First-principles data

| compound | symmetry | case | functional | remark | result |
|---|---|---|---|---|---|
| wurtzite CdS | P63mc | interstitial H | r2SCAN+rVV10 | - | Q_Bader(H), q = +1 -0.02 e; Q_Bader(H), q = -1 -0.48 e |
| interstitial H in a stack of amorphous Al2O3 between TiN(001) electrodes | - | 3.6 Å inside the electrode from interface 2, 8.6×10¹³ per cm² | hybrid DFT (HSE06) | one site in one model | Bader partial charge of H 0.20 e |
| H_i in the W(110)-electrode/amorphous Al₂O₃/W(110)-electrode stack with 6.2 nm⁻² of excess O | - | 3.8 Å deep in the electrode from interface 1, areal density 8.8×10¹³ cm⁻² | DFT (PBEsol) | one site in one model | Bader partial charge of H -0.52 e |
| interstitial hydrogen in an a-HfO₂ stack contacted on both sides by TiN(001) electrodes | - | 3.2 Å deep in the electrode from interface 1, areal density 8.6×10¹³ cm⁻² | LAK | one site in one model | Bader partial charge of H -0.42 e |
| interstitial H in a stack of amorphous SiO2 between Ru(0001) electrodes with 1.1 more O per nm² | - | 3.2 Å inside the electrode from interface 2, 10.5×10¹³ per cm² | LAK | one site in one model | Bader partial charge of H -0.32 e |
| diamond-cubic Ge | Fd-3m | H on Ge's site | DFT (r2SCAN) | this charge state isn't settled | Q_Bader(H), q = -1 -0.28 e; Q_Bader(H), q = -2 -0.28 e; Q_Bader(H), q = -3 -0.32 e |
| 2H-WS2 | P63/mmc | H on S's site | r2SCAN+rVV10 | this charge state isn't settled | Q_Bader(H), q = -1 -0.38 e |
| 2H-tungsten diselenide | P6₃/mmc | hydrogen dopant on a selenium site (HSe) | r2SCAN+rVV10 | - | Q_Bader(H), q = +1 -0.46 e; Q_Bader(H), q = 0 -0.44 e |
| zinc-blende AlAs | F-43m | interstitial H | DFT (r2SCAN) | - | Q_Bader(H), q = +1 -0.46 e; Q_Bader(H), q = -1 -0.81 e |
| interstitial H in a stack of orthorhombic Hf0.5Zr0.5O2 between TiN(111) electrodes | - | 2.6 Å deep in the electrode from interface 1, areal density 6.3×10¹³ cm⁻² | LAK | one site in one model | Bader partial charge of H -0.45 e |
| alpha-tellurium dioxide | P4₁2₁2 | hydrogen dopant on an oxygen site (HO) | DFT (r2SCAN) | - | Q_Bader(H), q = +1 -0.29 e; Q_Bader(H), q = -1 -0.35 e |
| rhombohedral yttrium oxyfluoride | - | hydrogen dopant on a fluorine site (HF) | DFT (r2SCAN) | may be far off, from a poor partition | Q_Bader(H), q = +2 0.57 e; Q_Bader(H), q = 0 -0.71 e; Q_Bader(H), q = -1 -0.85 e; Q_Bader(H), q = -2 -0.75 e |
| interstitial H in a stack of monoclinic ZrO₂(010) between TiN(001) electrodes with 5.5 extra O per nm² | - | 3.3 Å deep in the electrode from interface 1, areal density 9.2×10¹³ cm⁻² | DFT (PBEsol) | one site in one model; only metastable here | Bader partial charge of H -0.35 e |
| bromellite (beryllium oxide) | - | hydrogen dopant on an oxygen site (HO) | DFT (r2SCAN) | this charge state isn't settled; may be far off, from a poor partition | Q_Bader(H), q = -3 -1.04 e |
| interstitial H in a W(001)/orthorhombic Hf₀.₅Zr₀.₅O₂/W(001) stack | - | 3.0 Å deep in the electrode from interface 1, areal density 7.5×10¹³ cm⁻² | DFT (PBEsol) | one site in one model | Bader partial charge of H -0.52 e |